Computed values

Q: What does r2SCAN with a full core hole give for an O atom (neighbours Ga at 1.86 Å (which has 4 O), Ga at 1.95 Å (5 O), In at 2.13 Å (6 O)) in indium gallium oxide (amorphous, 1 In per 2 Ga) (defect-free, quenched sample 3, 1 eV broadening, energy scale calibrated to ZnO's measured peak) (remark: such values missed their lab check; a learned potential made the glass)?
A: The O K-edge XAS peak position (5th of 5 peaks) is 546.5 eV.

Task: estimate the LAK with a full core hole on r2SCAN geometries result for an O atom (neighbours In at 2.01 Å (which has 5 O), In at 2.08 Å (6 O); 3.85 Å from the defect) at an O vacancy (charge +2; the missing O was bonded to 2 In and 1 Ga; nearest metals Ga at 1.3 Å, In at 2.4 Å, In at 2.5 Å, Zn at 2.9 Å and In at 3.3 Å) in a-In–Ga–Zn–O with cation ratio In:Ga:Zn = 10:1:1 (1 eV broadening, energy scale calibrated to ZnO's measured peak) (remark: such values missed their lab check; a learned potential made the glass; includes a lasting rearrangement of the glass).
Answer: O K-edge XAS peak position (5th of 5 peaks) 544.9 eV

Task: estimate the r2SCAN with a full core hole result for an O atom (neighbours Zn at 1.95 Å (which has 4 O), In at 2.07 Å (5 O), In at 2.14 Å (6 O), In at 2.25 Å (5 O); 2.55 Å from the defect) at an O vacancy (charge 0; the missing O was bonded to 3 In and 1 Zn; nearest metals Zn at 1.6 Å, In at 2.0 Å, In at 2.0 Å, In at 2.9 Å and In at 3.1 Å) in indium zinc oxide (amorphous, 1 In per 1 Zn) (1 eV broadening, energy scale calibrated to ZnO's measured peak) (remark: such values missed their lab check; a learned potential made the glass).
Answer: O K-edge XAS peak position (5th of 5 peaks) 547.2 eV

Q: What does r2SCAN with half a core hole give for an O atom (neighbours Ga at 1.84 Å (which has 4 O), Ga at 1.90 Å (5 O), In at 2.11 Å (5 O); 2.9 Å from the defect) at an O vacancy (charge +2; the missing O was bonded to 2 Ga and 1 Zn; nearest metals Ga at 1.9 Å, Zn at 2.6 Å, Ga at 2.6 Å, Ga at 3.3 Å and Zn at 3.4 Å) in a-In–Ga–Zn–O with cation ratio In:Ga:Zn = 1:3:2 (1 eV broadening, energy scale calibrated to ZnO's measured peak) (remark: such values missed their lab check; a learned potential made the glass)?
A: The O K-edge XAS peak position (5th of 5 peaks) is 544.4 eV.